a collision-limit estimate on ωB97M-V//PBE0-D3(BJ) run on gas-phase reaction HfCl3(Me-amd) → HfCl3 + Me-amd, Me-amd: N,N'-dimethylacetamidinato (remark: not checked against measurements; unsure, as CCSD(T) disagrees) finished: log10 of an upper bound on the high-pressure rate constant in s⁻¹ (200 °C) = -35.5, log10 of an upper bound on the high-pressure rate constant in s⁻¹ (300 °C) = -26.0, log10 of an upper bound on the high-pressure rate constant in s⁻¹ (400 °C) = -19.4
PBEsol ΔSCF on r2SCAN+rVV10 geometries run on ZnO(0001) (wurtzite, hydroxylated, 5.6 bridging OH/nm²), surface O atom (bonded to Zn, and to Zr of the adsorbate; accepting an H bond from O; 0.5 Å above the adsorbate-free surface's top heavy atom) beside the adsorbed product of the step O-H* + Zr(NMe2)4 → O-Zr(NMe2)3* + HNMe2, coverage 0.92 per nm² (remark: its lab check passed, but had no case like this; the slab has an unscreened polarization field; the slab's own field lowers the top's lines by roughly 0.2 eV against the substrate's; the product may have lower forms) finished: core-level O 1s binding energy (from the vacuum level of the adsorbate-free surface, calibrated to one measured line) = 532.77 eV, core-level O 1s binding-energy shift (relative to the substrate's own line) = -0.75 eV
binary-encounter-Bethe (BEB) theory on Hartree-Fock orbitals with an ωB97M-V threshold run on gaseous Pt(OAc)2, name: bis(acetato)platinum (remark: not checked against measurements; Hartree-Fock's electronic state may differ from DFT's) finished: electron-impact ionization rate coefficient (Maxwellian electrons, kT = 2 eV) = 2.9e-16 m³/s, electron-impact ionization rate coefficient (Maxwellian electrons, kT = 3 eV) = 2.5e-15 m³/s, electron-impact ionization rate coefficient (Maxwellian electrons, kT = 5 eV) = 1.8e-14 m³/s, electron-impact ionization rate coefficient (Maxwellian electrons, kT = 10 eV) = 1.1e-13 m³/s
r2SCAN + T-matrix and Boltzmann transport run on diamond (carbon), substitutional nitrogen dopant, charge +1, no free-carrier scattering, 1e20 defects/cm³ (remark: this method missed its lab check on dopants that give free carriers) finished: mean phonon-defect scattering rate from the force-constant change alone (4 THz) = 0.0060 ns⁻¹, mean phonon-defect scattering rate from the force-constant change alone (6 THz) = 0.032 ns⁻¹, mean phonon-defect scattering rate from the force-constant change alone (8 THz) = 0.11 ns⁻¹, mean phonon-defect scattering rate from the force-constant change alone (12 THz) = 0.62 ns⁻¹, mean phonon-defect scattering rate from the force-constant change alone (16 THz) = 2.9 ns⁻¹, mean phonon-defect scattering rate from the force-constant change alone (24 THz) = 14 ns⁻¹
r2SCAN+rVV10 run on hexafluorobutadiene adsorbed on Mo(110), with half a layer of O in threefold hollows (2×1), coverage 0.89 per nm², intact (remark: not checked against measurements; a bond of the surface opens) finished: adsorption energy (negative if bound) = -1.26 eV
r2SCAN-D4//ωB97X-D3(BJ) run on the gas-phase dissociative ionization e⁻ + Sr(O2CH)2 → Sr(O2CH)⁺ + O2CH + 2 e⁻ (remark: not checked against measurements) finished: thermochemical threshold energy at 0 K = 10.41 eV
transition-state theory on r2SCAN+rVV10 run on clean tungsten (110) surface, reaction [C2H3O2]* + HfCpCl3 → Cl* + [C2H3O2]Hf(C5H5)Cl2* (HfCpCl3 = trichloro(cyclopentadienyl)hafnium) at a full inhibitor layer of acetic acid (bound by AcOH → C2H3O2* + ½ H2; 7.4 per nm²), 1.48 nm² cell, gas at 10 Pa (remark: not checked against measurements; from a constrained structure, not a true saddle; with estimated vibrations) finished: log10 of the prefactor of the reaction from the adsorbed state in s⁻¹ (250 °C) = 12.2, log10 of the rate constant of the reaction from the adsorbed state in s⁻¹ (250 °C) = -31.2
ωB97M-V//r2SCAN+rVV10 run on six-coordinated surface site of ScF3(100), reaction Sc* + 3 F* + 2 HCl(g) → Sc vacancy + ScFCl2(g) + 2 HF(g) at a top Sc atom (originally bonded to 6 F), 1.62 nm² cell (remark: r2SCAN+rVV10 missed its lab check on which materials etch; includes a rearrangement of the surface; the vacancy's form may be peculiar to r2SCAN+rVV10) finished: overall reaction energy per atom removed = 4.83 eV
CCSD(T)//ωB97X-D3(BJ) run on gas-phase DEA reaction CrO2Cl + e⁻ → CrOCl + O⁻ (remark: not checked against measurements; some of this molecule's thresholds have a large triples correction; spin-contaminated) finished: thermochemical threshold energy at 0 K = 3.38 eV
PBEsol (partly with r2SCAN force constants) + T-matrix and Boltzmann transport run on zinc-blende GeSi (F-43m), Pb on Si's site, ordered model, neutral, 1e20 defects/cm³ (remark: the same calculation in r2SCAN missed its lab check; the real, disordered material conducts heat much less well) finished: lattice thermal conductivity at 200 K = 49.7 W/(m K), lattice thermal conductivity at 400 K = 31.1 W/(m K), lattice thermal conductivity at 600 K = 23.3 W/(m K)
DD-RSH-CAM run on MgO (magnesium oxide), gold interstitial (remark: a lower state may be missing; spin-orbit coupling matters here, and is left out; less sure for a partly filled d or f shell; a charge may not be stable; the host's gap may be too wide; the guest may have taken a host atom's site; this method missed its lab check) finished: transition level above valence band (0/-1) = 6.63 eV, transition level below conduction band (0/-1) = 1.90 eV
r2SCAN+rVV10 run on hydroxylated α-cristobalite SiO2(101) (single silanols, 4.9 OH/nm²), band of the symmetric Si-O stretch of O bonded to two Si (mixed with the symmetric Si-C stretch of CH3 bonded to Si; rock of CH3 bonded to Si; one mode per cell) at the reacting site after the step O-H* + SiMe2(NMe2)2 → O-SiMe2(NMe2)* + HNMe2, 1.6 nm² cell (remark: such values missed their lab check in r2SCAN+rVV10; the product may have lower forms; less sure, as it couples to atoms that were held) finished: harmonic wavenumber = 725 cm-1
r2SCAN-D4//ωB97X-D3(BJ) run on NS → N + S (gas phase) (remark: not checked against measurements) finished: bond dissociation energy at 0 K = 4.82 eV
LAK on r2SCAN geometries run on amorphous In-Ga-Zn oxide (In:Ga:Zn = 3:1:2), Ga atom (bonded to 4 O; 3.87 Å from the defect) at an O vacancy holding one H (charge +1; as H on metal; the missing O was bonded to 4 In; nearest metals In at 2.1 Å, In at 2.3 Å, In at 2.3 Å, In at 2.5 Å and Ga at 3.5 Å) (remark: such values missed their lab check; a learned potential made the glass) finished: quadrupole coupling C_Q of ⁷¹Ga = 12.2 MHz
PBEsol + Boltzmann transport with a constant mean free path run on orthorhombic calcium platinum silicide CaPtSi (Pnma), r2SCAN structure, axes b < a < c (remark: the same calculation in r2SCAN missed its lab check; a component's sign depends on the scattering that is assumed) finished: ordinary weak-field Hall coefficient at 295 K (negative if electron-like) (field along a) = 2.96 ×10⁻¹⁰ m³/C, ordinary weak-field Hall coefficient at 295 K (negative if electron-like) (field along b) = -1.85 ×10⁻¹⁰ m³/C, ordinary weak-field Hall coefficient at 295 K (negative if electron-like) (field along c) = -1.59 ×10⁻¹⁰ m³/C, ordinary weak-field Hall coefficient at 295 K (negative if electron-like) (averaged over directions) = -0.160 ×10⁻¹⁰ m³/C
PBE0-D3(BJ)/SMD//B3LYP-D4 run on aqueous oxidation of the Si-Si bond of Si(SiH3)2(OH)-SiH3 (a cluster model of silicon) by peracetic acid with HF, 3 further explicit waters, etchant at 1 mol/L, its parts already together, multistep oxidation (remark: this method missed its lab check) finished: Gibbs energy barrier at 25 °C (largest rise from the reactants or any minimum reached first) = 84.1 kJ/mol, log10 of the Eyring rate per bond in s⁻¹ (25 °C, 1 mol/L of preassociated etchant) = -1.9
RPBE//rev-vdW-DF2 run on reaction Al(N(CH3)2)2(EtCp)* → Al(N(CH3)2)2* + (EtCp)* on Al/Ir-terminated IrAl(110) (remark: this method puts whole depositions too far uphill) finished: reaction energy (each species adsorbed separately) = -0.85 eV
r2SCAN+rVV10//rev-vdW-DF2 run on dissociation of adsorbed SiCl3 into adsorbed SiCl2 and an adsorbed Cl atom on Ni-terminated δ-Ni2Si(100) (axes b < a < c) (remark: not checked against measurements) finished: reaction energy (each species adsorbed separately) = -0.31 eV
r²SCAN run on cubic InP (indium phosphide) (F-43m), under a constant hydrostatic pressure of 4 GPa, in shear on (111) along [11-2], other stresses relaxed, stress and strain counted from the hydrostatic state finished: shortest In-P distance (among the unstrained crystal's neighbours, at the highest stress) = 2.51 Å, longest In-P distance (among the unstrained crystal's neighbours, at the highest stress) = 2.56 Å
PBEsol run on cubic Rh (rhodium metal) (Fm-3m), step along [010] on the (100) surface, unreconstructed, one layer high, from the vicinal (401) surface with terraces 7.5 Å wide, mean over the Rh atoms with 8 neighbours within 3.20 Å finished: outward displacement from the bulk site (normal to the vicinal surface) = -0.10 Å, mean change in its bond lengths from the bulk = -1.4 %, centre of its occupied d states (relative to the Fermi level) = -2.45 eV
scalar-relativistic MP2 run on an isolated pair of neutral Ti and Ag atoms, lowest electronic state found, relative to the separate atoms (remark: not checked against measurements) finished: interaction energy (0.3 Å apart) = 6952.9 eV, interaction energy (0.35 Å apart) = 4668.7 eV, interaction energy (0.4 Å apart) = 3266.9 eV, interaction energy (0.45 Å apart) = 2356.3 eV, interaction energy (0.5 Å apart) = 1744.9 eV, interaction energy (0.6 Å apart) = 994.5 eV
HSE06 run on SrAu2 (Imma), r2SCAN structure, axes a < b < c finished: ballistic conductance per area (across the (001) plane) = 0.406 ×10¹⁵ S/m², ballistic conductance per area (across the (100) plane) = 0.428 ×10¹⁵ S/m², ballistic conductance per area (across the (010) plane) = 0.306 ×10¹⁵ S/m², ballistic conductance per area (across the (110) plane) = 0.424 ×10¹⁵ S/m², ballistic conductance per area (across the (101) plane) = 0.428 ×10¹⁵ S/m², ballistic conductance per area (across the (011) plane) = 0.366 ×10¹⁵ S/m²
PBE0-D3(BJ) on r2SCAN+rVV10 geometries run on hydrogenated amorphous silicon carbonitride (a-SiCN:H, 21 at.% H, Si46N32C26H28 cell), reaction Si-C + HF → Si-F + H-C of one molecule with one Si-C bond, at one 1.91 Å bond picked for a low product, with the attacked Si bonded to 2 N and 2 C, and the leaving C to 1 H and 3 Si at angles of 84°, 114° and 122° to the bond (remark: the same calculation in r2SCAN+rVV10 missed its lab check on reaction energies; the glass is a bond-switching model; this glass's gap and easiest reactions may be those of defects) finished: reaction energy (from the free gas and the empty glass, negative if favourable) = -2.17 eV
DLPNO-CCSD(T)/CBS//B3LYP-D4 plus ωB97M-V/SMD solvation run on Ge-O bond cleavage in GeH3-OH by HF2⁻ in aqueous solution, 3 further explicit waters, etchant at 1 mol/L, associative path (remark: this method missed its lab check; no saddle was found, so a constrained structure stands in for it) finished: Gibbs energy of the first transition state relative to the separated reactants (Ge-F forms and H transfer, 25 °C) = 57.8 kJ/mol, Gibbs energy of the second transition state relative to the separated reactants (Ge-O breaks, 25 °C) = 32.1 kJ/mol
r²SCAN run on hexagonal TaN (tantalum nitride) (P-6m2), free-standing 0.57 nm diameter [10-10] nanowire, 12 atoms per repeat, as Ta6N6 (remark: not checked against measurements; magnetic here, unlike the bulk, perhaps spuriously; not relaxed again in its lowest spin state) finished: excess energy over the bulk crystal (0 K) = 1.633 eV/atom, excess energy per nominal surface area (0 K) = 3.45 J/m²
PBE0-D3(BJ) run on gas-phase reaction [GaH3]2 → 2 GaH3 (remark: not checked against measurements) finished: dissociation enthalpy at 298 K = 111.3 kJ/mol, reaction entropy at 298 K and 1 bar = 140 J/(mol K)
ωB97M-V//PBE0-D3(BJ) run on gas-phase reaction ZnMe(OtBu) → ZnMe(OH) + Me2C=CH2 (remark: not checked against measurements) finished: reaction enthalpy at 298 K = 56.4 kJ/mol, Gibbs energy of reaction at 298 K and 1 bar = 4 kJ/mol, Gibbs energy of reaction at 500 K and 1 bar = -33 kJ/mol, Gibbs energy of reaction at 700 K and 1 bar = -70 kJ/mol
r²SCAN run on non-crystalline Ga-Zn oxide of metal composition Ga:Zn = 1:1, H atom (neighbours Zn at 1.56 Å (which has 3 O); nearest O at 2.53 and 2.73 Å) at an O vacancy holding two H (charge 0; as two H on metals; the missing O was bonded to 2 Ga and 2 Zn; nearest metals Ga at 1.9 Å, Zn at 2.3 Å, Zn at 2.7 Å, Zn at 3.0 Å and Ga at 3.0 Å) (remark: such values missed their lab check, which had only other elements; a learned potential made the glass) finished: quadrupole coupling C_Q of ²H = 0.069 MHz, field-gradient asymmetry η = 0.04
r2SCAN+rVV10 run on amorphous Al2SiO5, one Ar atom, at one cell's lowest site, centred 2.56 Å from the nearest atom of the undisturbed glass, closest contact Ar to O 2.73 Å, at rest (remark: a learned potential made the glass) finished: Bader charge of Ar = -0.01 e, largest displacement of an atom of the glass = 0.17 Å, strain energy of the glass = 0.11 eV
ωB97M-V//ωB97X-D3(BJ) run on gaseous Ni(CO)2(OH2), name: aquadicarbonylnickel finished: Ni 3d share of the orbital emptied by vertical ionization = 79 %, C 2p share of the orbital emptied by vertical ionization = 7 %, C 2s share of the orbital emptied by vertical ionization = 4 %, O 2p share of the orbital emptied by vertical ionization = 4 %, root-mean-square radius of the orbital emptied by vertical ionization = 1.1 Å
r²SCAN run on P21/c monoclinic phase of ZrO2 with In dopants at 6.25% of cation sites and charge-neutralizing O vacancies at 1.56% of sites, stress-free, one quasi-random Zr30In2O63 cell (remark: not checked against measurements) finished: computed band gap (counting any defect levels) = 3.84 eV
r²SCAN run on InGaZnO4 quenched into the amorphous state at 3 K ps⁻¹, Zn atom (bonded to 4 O; 2.91 Å from the defect) (the lower in coupling of 2 such) at an O vacancy holding one H (charge -1; as H on metal; the missing O was bonded to 2 In and 1 Zn; nearest metals Zn at 1.4 Å, Ga at 1.5 Å, In at 2.4 Å, Zn at 2.9 Å and Zn at 3.5 Å) (remark: such values missed their lab check; a learned potential made the glass; metals trap two of the electrons, and in HSE06 such forms are almost never as stable as charge +1) finished: quadrupole coupling C_Q of ⁶⁷Zn = 27.4 MHz, field-gradient asymmetry η = 0.84